Calculated properties

Crystal  Symmetry  Case  Theory  Remark  Formation energy [eV/atom]  measured
NbFeSb  F-43m  -  PBE  -  -0.35  -
ScV2N2Br  P-6m2  -  PET-OMat-S (machine-learned potential)  -  -0.96  -
TiNiGe2Si2  C2  -  PET-OMat-S (machine-learned potential)  -  -0.12  -
InSbSe2Te  R3m, rhombohedral  -  PBE+D3(BJ)  -  -0.29  -
SnPtSe4  -  two-dimensional (2D) nanosheet  SCAN  -  -0.43  -
TiTaN2  R-3m, rhombohedral  -  PBEsol  -  -1.61  -
V2HfCN2  P3m1, trigonal  -  PBEsol  -  -1.13  -
Fe9Pt2Ni  P4/mmm  -  PBEsol  doubtful: it includes the strain energy of another functional's geometry  0.01  -
Pb2CGe  Cm, monoclinic  -  PW91  doubtful: it includes the strain energy of another functional's geometry  0.86  -
Lu2SSe2  P-6m2, hexagonal  -  r2SCAN  doubtful: it includes the strain energy of another functional's geometry  -1.90  -
Pb3C5  P3m1, trigonal  -  PBEsol  -  1.44  -
CrMnTe2  P4/mmm, tetragonal  -  SevenNet-l3i5 (machine-learned potential)  -  -0.06  -
BaCaOS  Cmcm  -  MACE-MPA-0 (machine-learned potential)  -  -2.29  -
PbAl2HfO6  Imm2, orthorhombic  -  WC  doubtful: it includes the strain energy of another functional's geometry  -2.68  -
CeNiGa  P-62m, hexagonal  -  LDA  -  -0.59  -
Pb4S2SeTe  Pm  -  PET-OMat-S (machine-learned potential)  doubtful: it includes the strain energy of another functional's geometry  -0.48  -
SnMoO4  Cmmm, orthorhombic  -  LDA  doubtful: it includes the strain energy of another functional's geometry  -1.86  -
BaSrPb2O6  P4/mmm, tetragonal  -  PBE+D3  doubtful: it includes the strain energy of another functional's geometry  -1.70  -
SnC  P3m1, trigonal  -  r2SCAN+rVV10  doubtful: it includes the strain energy of another functional's geometry  1.22  -
ZrTaSi2  P21/m, monoclinic  -  BLYP  doubtful: it includes the strain energy of another functional's geometry  -0.37  -
rock-salt GaAs  Fm-3m, cubic  -  PBE  -  -0.03  GaAs (F-43m): formation enthalpy = -17 kcal/mol, or -0.369 eV/atom (298 K)
Zn4SSe3  Cm  Cm order with 46% unlike pairs  PBEsol  doubtful: it relaxed to a cell whose proportions differ from the given one's by over 8%  -0.70  -
SnHfSi2O8  Imm2, orthorhombic  -  PBEsol  -  -2.54  -
Ge2SSe  R-3m, rhombohedral  -  optB88-vdW  -  -0.37  -
Pb2SSe  Amm2, orthorhombic  -  LDA  doubtful: it includes the strain energy of another functional's geometry  -0.51  -
Hf2PtCu  P4/mmm  -  PBE  -  -0.56  -
Cd3PbSe4  Amm2, orthorhombic  -  PET-OMat-S (machine-learned potential)  -  -0.53  -
Hf2SiGe  Pmmm, orthorhombic  -  MACE-MPA-0 (machine-learned potential)  -  -0.45  -
LiAsO2  R-3m  -  MS2  doubtful: it includes the strain energy of another functional's geometry  -1.29  -
ScGaAlN3  Imm2, orthorhombic  -  PET-MAD-S 1.6 (machine-learned potential)  -  -1.24  -
LiMnC2O6  R32, rhombohedral  -  SCAN  doubtful: it includes the strain energy of another functional's geometry  -1.72  -
CaZrGe2Si2  Imm2  -  PBE  -  -0.28  -